First-principles data

At the transition-state theory on r²SCAN+rVV10 level, the reaction GeH4(g) → GeH3* + H* (dissociative adsorption) at the two atoms of the upper terrace's last dimer (bare Si and bare Si) on otherwise H-covered Si(001)-2×1 with rebonded SB steps (4.73 nm² cell) (remark: this method missed its lab check on barriers) shows a common logarithm of the barrier-crossing frequency per free site, in s⁻¹, from the gas at 1 Torr and 400 °C of 2.0, a common logarithm of the barrier-crossing frequency per free site, in s⁻¹, from the gas at 1 Torr and 600 °C of 2.2, a common logarithm of the barrier-crossing frequency per free site, in s⁻¹, from the gas at 1 Torr and 800 °C of 2.4, a common logarithm of the barrier-crossing frequency per free site, in s⁻¹, from the gas at 1 Torr and 1000 °C of 2.6 and a log10 k_ads→TS (k in s⁻¹) at 400 °C of 10.3.

According to transition-state theory on HSE06-D3(BJ)//r²SCAN+rVV10 with a CCSD(T) cluster correction, the etch step (*O)3SiF + CH3F(g) → (*O)2SiF2 + *OCH3 (CH3F breaking the Si-O back bond) on α-cristobalite SiO₂(101) surface with 4.9 single silanols/nm² (cell area 1.63 nm²) (remark: r2SCAN+rVV10 missed its lab check on barriers) has a log10 of the elementary-step rate per free surface site in s⁻¹ from the gas at p = 1 Torr and T = 25 °C of -43.7, a log10 of the elementary-step rate per free surface site in s⁻¹ from the gas at p = 1 Torr and T = 250 °C of -24.1, a log10 of the elementary-step rate per free surface site in s⁻¹ from the gas at p = 1 Torr and T = 600 °C of -13.4, a log10 of the elementary-step rate constant in s⁻¹ from the adsorbed state at T = 25 °C of -39.9, a log10 of the elementary-step rate constant in s⁻¹ from the adsorbed state at T = 250 °C of -17.8 and a log10 of the elementary-step rate constant in s⁻¹ from the adsorbed state at T = 600 °C of -5.9.